{"formula": "ordered Ge1.5Si1.5C", "sg": "No. 25", "xc": "CHGNet 0.3.0 (machine-learned potential)", "remark": "doubtful: it relaxed to a cell whose proportions differ from the given one's by over 8%", "volume [Å³/atom]": 16}
{"formula": "TiCu7", "sg": "Fm-3m", "xc": "PET-OMat-S (machine-learned potential)", "volume [Å³/atom]": 13}